DFT results

HSE06 on r2SCAN geometries gives a Ga atom (bonded to 4 O; 3.53 Å from the defect) at an O vacancy with one H 2.0 Å away (charge -1; as H on metal; the missing O was bonded to 2 Ga and 2 Zn; the metals nearest to the vacant site are Ga at 1.5 Å, Zn at 1.6 Å, Ga at 2.0 Å, Zn at 2.7 Å and Zn at 2.8 Å) in amorphous Ga-Zn mixed oxide with a molar Ga-to-Zn ratio of 2:1 (remark: such values missed their lab check; a learned potential made the glass; metals trap two of the electrons) a quadrupole coupling C_Q of ⁷¹Ga of -22.8 MHz.

HSE06 on r2SCAN geometries gives a Ga atom (bonded to 5 O; 3.20 Å from the defect) at interstitial H (charge -1; as a hydroxyl; nearest metals Ga at 2.4 Å, Ga at 2.6 Å, Zn at 2.7 Å, Ga at 3.0 Å and Ga at 3.2 Å) in amorphous Ga-Zn mixed oxide with a molar Ga-to-Zn ratio of 5:1 (remark: such values missed their lab check; a learned potential made the glass; metals trap two of the electrons; includes a lasting rearrangement of the glass) a quadrupole coupling C_Q of ⁷¹Ga of 6.4 MHz.

r²SCAN predicts that a Ga atom (neighbours O at 1.91, 1.97, 2.04, 2.09 and 2.34 Å; H at 1.65 Å; nearest metal Ga at 3.04 Å; 1.65 Å from the defect) at interstitial H (charge -1; as H on metal; nearest metals Ga at 1.7 Å, Ga at 1.9 Å, In at 3.3 Å, Ga at 3.4 Å and Ga at 3.4 Å) in amorphous In-Ga mixed oxide with a molar In-to-Ga ratio of 1:2 (remark: such values missed their lab check; a learned potential made the glass; usually not the lowest form at this charge) has a quadrupole coupling C_Q of ⁷¹Ga of -26.9 MHz and a field-gradient asymmetry η of 0.45.

LAK on r2SCAN geometries predicts that a Ga atom (bonded to 5 O; 2.55 Å from the defect) at interstitial H (charge -1; as a hydroxyl; nearest metals Ga at 2.3 Å, Ga at 2.5 Å, Ga at 2.5 Å, Ga at 2.6 Å and Ga at 2.7 Å) in amorphous mixed oxide of indium, gallium and zinc in the atomic proportions 1:4:1 (remark: such values missed their lab check; a learned potential made the glass; it may ionize in a larger cell; metals trap two of the electrons, and in HSE06 such forms are almost never as stable as charge +1) has a quadrupole coupling C_Q of ⁷¹Ga of -10.7 MHz.

HSE06 on r2SCAN geometries predicts that a Ga atom (bonded to 4 O; 3.78 Å from the defect) at an O vacancy (charge +2; the missing O was bonded to 2 Ga; nearest metals Ga at 2.5 Å, Ga at 2.9 Å, Ga at 3.2 Å, Ga at 3.4 Å and Ga at 3.6 Å) in Ga2O3 with an amorphous structure (remark: such values missed their lab check; a learned potential made the glass; includes a lasting rearrangement of the glass) has a quadrupole coupling C_Q of ⁷¹Ga of -18.4 MHz.

HSE06 on r2SCAN geometries predicts that a Ga atom (bonded to 5 O at 1.87 to 1.96 Å) in amorphous In-Ga mixed oxide with a molar In-to-Ga ratio of 1:5 (defect-free, melt-quenched sample 3) (remark: such values missed their lab check; a learned potential made the glass) has a quadrupole coupling C_Q of ⁷¹Ga of -17.5 MHz.